Calculated properties

rVV10 gives Se in Cmme (at 6 GPa) an electronic density of states near the Fermi level (within about 0.4 eV) of 0.568 states/eV per atom.
PET-OMat-S (machine-learned potential) predicts that Ag<sub>9</sub>Cu in C2/m (remark: without LO-TO splitting) has an ω<sub>max</sub>(Γ) of 173 cm^-1.
r²SCAN gives Ba<sub>3</sub>SiCl<sub>2</sub> in Immm a ΔH<sub>f</sub> of -1.68 eV per atom.
r²SCAN gives Ti2Bi in I4/mmm an electronic density of states near the Fermi level (within about 0.2 eV) of 1.045 states/eV per atom.
PET-MAD-S 1.6 (machine-learned potential) gives Cs<sub>2</sub>WCl<sub>4</sub>I<sub>2</sub> in I4/mmm a mean atomic volume of 34.2 Å³ per atom.
GFN1-xTB (tight binding) predicts that 3R-MoSe<sub>2</sub> in R3m (+1% uniaxial strain along [0001]) (remark: doubtful: it relaxed to a cell whose proportions differ from the given one's by over 8%) has a mean atomic volume of 20.3 Å³ per atom.
r²SCAN predicts that Pd<sub>3</sub>Cu<sub>3</sub>Au<sub>2</sub> in Cmmm (-1% biaxial strain in the (001) plane) has a unit-cell parameter a of 7.383 Å, a unit-cell parameter b of 7.765 Å, a unit cell dimension c of 3.995 Å, a mass density of 13.11 g/cm3, a nearest-neighbor distance averaged over all atoms of 2.650 Å and a d<sub>min</sub>(Cu–first shell) of 2.619 Å.
GGA-PBEsol gives PbMgSeTe in Pmn21 (remark: without LO-TO splitting) an ω<sub>max</sub>(Γ) of 271 cm^-1.